We ran GFN1-xTB (tight binding) on Ge3Si3C2 in Pmm2 (+3.6% biaxial strain in the (001) plane) and found that its density of states N(E) averaged over approximately E_F ± 0.4 eV is 0.106 states/eV per atom. When Ti8CN3 in P2/m (uniaxial strain ∥ [010]: +4.5%) is calculated with r²SCAN, the density of states N(E) averaged over approximately E_F ± 0.4 eV is 0.539 states/eV per atom, the elastic strain energy is 27.97 meV per atom and the σ_uniaxial (tensile > 0) is 15.47 GPa. When Ta2WC3 in C2/m (under an applied pressure of 5 GPa) is calculated with GGA-PBE, the density of states N(E) averaged over approximately E_F ± 0.4 eV is 0.352 states/eV per atom. We ran GGA-PBEsol on Co2AuCu3Sn6 in P312 (uniaxial strain ∥ [11-20]: +3.6%) and found that its density of states N(E) averaged over approximately E_F ± 0.4 eV is 0.535 states/eV per atom and its σ_uniaxial (tensile > 0) is 3.282 GPa. When WSiC2 in Cm is calculated with GGA-PBEsol, the density of states N(E) averaged over approximately E_F ± 0.4 eV is 0.339 states/eV per atom. We ran GGA-PBE on Ge2Sc2Te5 in P3m1 and found that its density of states N(E) averaged over approximately E_F ± 0.4 eV is 0.217 states/eV per atom. When HfGe2NbO8 in C222 (-2.4% uniaxial strain along [010]) is calculated with GGA-PBE, the density of states N(E) averaged over approximately E_F ± 0.4 eV is 0.248 states/eV per atom, the elastic strain energy is 2.766 meV per atom and the σ_uniaxial (tensile > 0) is -2.686 GPa. We ran GGA-PBE on ScNb2VB4 in P1 and found that its density of states N(E) averaged over approximately E_F ± 0.4 eV is 0.455 states/eV per atom and its energy relative to the Amm2 ordering is -18.01 meV per atom. We ran GGA-PBEsol on HfNbTi2O8 in Pmmm (-1% equibiaxial strain in (001)) and found that its density of states N(E) averaged over approximately E_F ± 0.4 eV is 0.370 states/eV per atom, its elastic strain energy is 4.213 meV per atom and its mean in-plane stress σ_∥ (positive = tensile) is -5.830 GPa. We ran rev-vdW-DF2 on ordered Hf3Ta0.5Nb0.5C4 in C2/m (-4.5% equibiaxial strain in (001)) and found that its density of states N(E) averaged over approximately E_F ± 0.4 eV is 0.224 states/eV per atom. We ran optB88-vdW on W3Mo2Si10 in Fmmm (+1.2% shear strain between [100] and [001]) and found that its density of states N(E) averaged over approximately E_F ± 0.4 eV is 0.115 states/eV per atom. When WMo2VTe8 in Pm is calculated with GGA-PBE, the density of states N(E) averaged over approximately E_F ± 0.4 eV is 0.390 states/eV per atom.